Task: estimate the HSE06+SOC result for electrons in Ba2Bi2O5 [P21/c].
Answer: highest power factor over relaxation time (300 K) 3.2 ×10¹⁰ W/(m K² s), highest power factor over relaxation time (600 K) 8.7 ×10¹⁰ W/(m K² s) and highest power factor over relaxation time (900 K) 14 ×10¹⁰ W/(m K² s)

Task: estimate the r2SCAN+SOC result for electrons in orthorhombic PdS2 [Pbca] (remark: The undoped crystal's own electrons and holes change the coefficient by 10 μV/K or more up to 10¹⁹ per cm³ at 300 K, up to 10²⁰ at 600 K and up to 10²⁰ at 900 K, and the second set's often at heavier doping and lower temperature too. Those values hang on the gap, and on giving electrons and holes the same relaxation time. r2SCAN usually makes a gap too narrow. HSE06 gives these bands a gap of 0.86 eV).
Answer: highest power factor over relaxation time (with a coefficient of at least 100 microvolt per K, 300 K) 15 ×10¹⁰ W/(m K² s)

Task: estimate the HSE06+SOC result for holes in rhombohedral BaCeO3 [R-3c].
Answer: highest power factor over relaxation time (with a coefficient of at least 100 microvolt per K, 300 K) 11 ×10¹⁰ W/(m K² s)

Task: estimate the r2SCAN+SOC result for holes in Ca3AsBr3 [Pm-3m].
Answer: highest power factor over relaxation time (with a coefficient of at least 100 microvolt per K, 600 K) 16 ×10¹⁰ W/(m K² s)

Task: estimate the r2SCAN+SOC result for electrons in AgBiO2 [P21/m].
Answer: highest power factor over relaxation time (300 K) 3.9 ×10¹⁰ W/(m K² s), highest power factor over relaxation time (600 K) 14 ×10¹⁰ W/(m K² s) and highest power factor over relaxation time (900 K) 26 ×10¹⁰ W/(m K² s)

Task: estimate the r2SCAN+SOC result for p-type carriers in F6 Rh1 Sc1 [R-3] (remark: The holes are so heavy that they may hop rather than move in bands, which the calculation assumes).
Answer: highest power factor over relaxation time (300 K) 6.6 ×10¹⁰ W/(m K² s), highest power factor over relaxation time (600 K) 6.1 ×10¹⁰ W/(m K² s) and highest power factor over relaxation time (900 K) 6.0 ×10¹⁰ W/(m K² s)

Task: estimate the HSE06+SOC result for electrons in Mg2GeO4 [Pnma].
Answer: highest power factor over relaxation time (300 K) 2.6 ×10¹⁰ W/(m K² s), highest power factor over relaxation time (600 K) 7.2 ×10¹⁰ W/(m K² s) and highest power factor over relaxation time (900 K) 13 ×10¹⁰ W/(m K² s)

Q: What does r2SCAN+SOC give for p-type carriers in ordered Ga₀.₅Al₁.₅O₃ [P-1]?
A: The highest power factor over relaxation time (300 K) is 10 ×10¹⁰ W/(m K² s), the highest power factor over relaxation time (600 K) is 22 ×10¹⁰ W/(m K² s) and the highest power factor over relaxation time (900 K) is 27 ×10¹⁰ W/(m K² s).

Task: estimate the r2SCAN+SOC result for p-type carriers in As3 P1 Si2 Zn2 [C2].
Answer: highest power factor over relaxation time (with a coefficient of at least 100 microvolt per K, 300 K) 9.1 ×10¹⁰ W/(m K² s) and highest power factor over relaxation time (with a coefficient of at least 100 microvolt per K, 600 K) 39 ×10¹⁰ W/(m K² s)

Task: estimate the r2SCAN+SOC result for p-type carriers in Ag1 O8 P3 [C2/m] (remark: The holes are so heavy that they may hop rather than move in bands, which the calculation assumes).
Answer: highest power factor over relaxation time (300 K) 10 ×10¹⁰ W/(m K² s), highest power factor over relaxation time (600 K) 8.5 ×10¹⁰ W/(m K² s) and highest power factor over relaxation time (900 K) 6.7 ×10¹⁰ W/(m K² s)

Task: estimate the HSE06+SOC result for p-type carriers in K1 La1 O2 [R-3m].
Answer: highest power factor over relaxation time (300 K) 22 ×10¹⁰ W/(m K² s), highest power factor over relaxation time (600 K) 32 ×10¹⁰ W/(m K² s) and highest power factor over relaxation time (900 K) 35 ×10¹⁰ W/(m K² s)

Task: estimate the r2SCAN+SOC result for p-type carriers in Ag6 F8 Mg1 [R-3] (remark: The undoped crystal's own electrons and holes change the coefficient by 10 μV/K or more up to 10¹⁸ per cm³ at 600 K and up to 10²⁰ at 900 K, and the second set's often at heavier doping and lower temperature too. Those values, of which some even have their sign reversed, hang on the gap, and on giving electrons and holes the same relaxation time. r2SCAN usually makes a gap too narrow. HSE06 gives these bands a gap of 2.28 eV; The holes are so heavy that they may hop rather than move in bands, which the calculation assumes).
Answer: highest power factor over relaxation time (300 K) 4.1 ×10¹⁰ W/(m K² s), highest power factor over relaxation time (600 K) 4.0 ×10¹⁰ W/(m K² s) and highest power factor over relaxation time (900 K) 3.8 ×10¹⁰ W/(m K² s)

Q: What does r2SCAN+SOC give for p-type carriers in SiS2-type beryllium dichloride?
A: The highest power factor over relaxation time (300 K) is 12 ×10¹⁰ W/(m K² s), the highest power factor over relaxation time (600 K) is 23 ×10¹⁰ W/(m K² s) and the highest power factor over relaxation time (900 K) is 28 ×10¹⁰ W/(m K² s).

Task: estimate the r2SCAN+SOC result for p-type carriers in F1 O3 Se1 Y1 [P2₁/m].
Answer: highest power factor over relaxation time (300 K) 14 ×10¹⁰ W/(m K² s), highest power factor over relaxation time (600 K) 30 ×10¹⁰ W/(m K² s) and highest power factor over relaxation time (900 K) 40 ×10¹⁰ W/(m K² s)

Q: What does r2SCAN+SOC give for conduction-band electrons in Au2 Mg1 O4 Pt1 [P2/m] (remark: The undoped crystal's own electrons and holes change the coefficient by 10 μV/K or more up to 10¹⁹ per cm³ at 300 K, up to 10²⁰ at 600 K and up to 10²⁰ at 900 K, and the second set's often at heavier doping and lower temperature too. Those values, of which some even have their sign reversed, hang on the gap, and on giving electrons and holes the same relaxation time. r2SCAN usually makes a gap too narrow. HSE06 gives these bands a gap of 0.75 eV)?
A: The highest power factor over relaxation time (300 K) is 9.1 ×10¹⁰ W/(m K² s), the highest power factor over relaxation time (600 K) is 29 ×10¹⁰ W/(m K² s) and the highest power factor over relaxation time (900 K) is 48 ×10¹⁰ W/(m K² s).

Q: What does HSE06+SOC give for electrons in KSn2Cl5 [I4/mcm]?
A: The highest power factor over relaxation time (with a coefficient of at least 100 microvolt per K, 300 K) is 7.7 ×10¹⁰ W/(m K² s).

Task: estimate the r2SCAN+SOC result for conduction-band electrons in Ca1 Ge1 Se2 [Pm] (remark: The undoped crystal's own electrons and holes change the coefficient by 10 μV/K or more up to 10¹⁸ per cm³ at 900 K, and the second set's often at heavier doping and lower temperature too. Those values hang on the gap, and on giving electrons and holes the same relaxation time. r2SCAN usually makes a gap too narrow. HSE06 gives these bands a gap of 1.05 eV).
Answer: highest power factor over relaxation time (300 K) 5.9 ×10¹⁰ W/(m K² s), highest power factor over relaxation time (600 K) 24 ×10¹⁰ W/(m K² s) and highest power factor over relaxation time (900 K) 54 ×10¹⁰ W/(m K² s)

Q: What does HSE06+SOC give for p-type carriers in Ge1 Li1 [I4₁/a]?
A: The highest power factor over relaxation time (300 K) is 4.7 ×10¹⁰ W/(m K² s), the highest power factor over relaxation time (600 K) is 19 ×10¹⁰ W/(m K² s) and the highest power factor over relaxation time (900 K) is 38 ×10¹⁰ W/(m K² s).

Q: What does r2SCAN+SOC give for p-type carriers in ordered MgTe₀.₇₅S₀.₂₅ [Pmm2]?
A: The highest power factor over relaxation time (300 K) is 8.3 ×10¹⁰ W/(m K² s), the highest power factor over relaxation time (600 K) is 14 ×10¹⁰ W/(m K² s) and the highest power factor over relaxation time (900 K) is 20 ×10¹⁰ W/(m K² s).

Task: estimate the HSE06+SOC result for electrons in ZnInGaSe3S [P1].
Answer: highest power factor over relaxation time (300 K) 1.8 ×10¹⁰ W/(m K² s), highest power factor over relaxation time (600 K) 4.8 ×10¹⁰ W/(m K² s) and highest power factor over relaxation time (900 K) 9.7 ×10¹⁰ W/(m K² s)

Task: estimate the r2SCAN+SOC result for conduction-band electrons in inverse perovskite Sr₃SnO (remark: The undoped crystal's own electrons and holes change the coefficient by 10 μV/K or more up to 10¹⁹ per cm³ at 300 K, up to 10¹⁹ at 600 K and up to 10²⁰ at 900 K, and the second set's often at heavier doping and lower temperature too. Those values, of which some even have their sign reversed, hang on the gap, and on giving electrons and holes the same relaxation time. r2SCAN usually makes a gap too narrow. HSE06 gives these bands no gap).
Answer: highest power factor over relaxation time (300 K) 3.8 ×10¹⁰ W/(m K² s), highest power factor over relaxation time (600 K) 10 ×10¹⁰ W/(m K² s) and highest power factor over relaxation time (900 K) 18 ×10¹⁰ W/(m K² s)

Task: estimate the r2SCAN+SOC result for conduction-band electrons in ordered ZnTe₀.₅Se₀.₅ [P-4m2].
Answer: highest power factor over relaxation time (300 K) 1.4 ×10¹⁰ W/(m K² s), highest power factor over relaxation time (600 K) 5.6 ×10¹⁰ W/(m K² s) and highest power factor over relaxation time (900 K) 14 ×10¹⁰ W/(m K² s)

Task: estimate the r2SCAN+SOC result for conduction-band electrons in ordered W₀.₅Mo₀.₅S₂ [P-6m2] (remark: The undoped crystal's own electrons and holes change the coefficient by 10 μV/K or more up to 10¹⁸ per cm³ at 900 K, and the second set's often at heavier doping and lower temperature too. Those values hang on the gap, and on giving electrons and holes the same relaxation time. r2SCAN usually makes a gap too narrow. HSE06 gives these bands a gap of 1.34 eV).
Answer: highest power factor over relaxation time (300 K) 20 ×10¹⁰ W/(m K² s), highest power factor over relaxation time (600 K) 52 ×10¹⁰ W/(m K² s) and highest power factor over relaxation time (900 K) 75 ×10¹⁰ W/(m K² s)

Q: What does r2SCAN+SOC give for p-type carriers in Ag2 Ba1 S2 Se2 Si1 [C2]?
A: The highest power factor over relaxation time (300 K) is 2.8 ×10¹⁰ W/(m K² s), the highest power factor over relaxation time (600 K) is 7.5 ×10¹⁰ W/(m K² s) and the highest power factor over relaxation time (900 K) is 14 ×10¹⁰ W/(m K² s).

Q: What does HSE06+SOC give for electrons in MgGeSe2 [P-3m1]?
A: The highest power factor over relaxation time (with a coefficient of at least 100 microvolt per K, 300 K) is 2.4 ×10¹⁰ W/(m K² s) and the highest power factor over relaxation time (with a coefficient of at least 100 microvolt per K, 600 K) is 61 ×10¹⁰ W/(m K² s).

Q: What does r2SCAN+SOC give for conduction-band electrons in ordered Mg₀.₂₅Zn₀.₇₅F₂ [Cm]?
A: The highest power factor over relaxation time (300 K) is 3.0 ×10¹⁰ W/(m K² s), the highest power factor over relaxation time (600 K) is 8.5 ×10¹⁰ W/(m K² s) and the highest power factor over relaxation time (900 K) is 15 ×10¹⁰ W/(m K² s).

Task: estimate the HSE06+SOC result for electrons in Mg3Cu2Zn2P4 [P-3m1].
Answer: highest power factor over relaxation time (300 K) 11 ×10¹⁰ W/(m K² s), highest power factor over relaxation time (600 K) 25 ×10¹⁰ W/(m K² s) and highest power factor over relaxation time (900 K) 44 ×10¹⁰ W/(m K² s)

Q: What does HSE06+SOC give for holes in Zn5In2S8 [I-4m2]?
A: The highest power factor over relaxation time (300 K) is 17 ×10¹⁰ W/(m K² s), the highest power factor over relaxation time (600 K) is 39 ×10¹⁰ W/(m K² s) and the highest power factor over relaxation time (900 K) is 49 ×10¹⁰ W/(m K² s).

Q: What does HSE06+SOC give for conduction-band electrons in Ag1 Cu2 S4 Sb1 [I-42m]?
A: The highest power factor over relaxation time (300 K) is 4.0 ×10¹⁰ W/(m K² s), the highest power factor over relaxation time (600 K) is 12 ×10¹⁰ W/(m K² s) and the highest power factor over relaxation time (900 K) is 20 ×10¹⁰ W/(m K² s).

Task: estimate the HSE06+SOC result for p-type carriers in Li1 S3 Sb1 Sr1 [P2₁/c].
Answer: highest power factor over relaxation time (300 K) 6.2 ×10¹⁰ W/(m K² s), highest power factor over relaxation time (600 K) 15 ×10¹⁰ W/(m K² s) and highest power factor over relaxation time (900 K) 19 ×10¹⁰ W/(m K² s)

Task: estimate the HSE06+SOC result for holes in Mg2SnSiP4 [I-4].
Answer: highest power factor over relaxation time (300 K) 22 ×10¹⁰ W/(m K² s), highest power factor over relaxation time (600 K) 59 ×10¹⁰ W/(m K² s) and highest power factor over relaxation time (900 K) 79 ×10¹⁰ W/(m K² s)

Task: estimate the r2SCAN+SOC result for p-type carriers in Ag1 Ga5 Te8 [C2] (remark: The undoped crystal's own electrons and holes change the coefficient by 10 μV/K or more up to 10¹⁸ per cm³ at 300 K, up to 10¹⁹ at 600 K and up to 10²⁰ at 900 K, and the second set's often at heavier doping and lower temperature too. Those values, of which some even have their sign reversed, hang on the gap, and on giving electrons and holes the same relaxation time. r2SCAN usually makes a gap too narrow. HSE06 gives these bands a gap of 0.56 eV).
Answer: highest power factor over relaxation time (300 K) 6.6 ×10¹⁰ W/(m K² s), highest power factor over relaxation time (600 K) 18 ×10¹⁰ W/(m K² s) and highest power factor over relaxation time (900 K) 25 ×10¹⁰ W/(m K² s)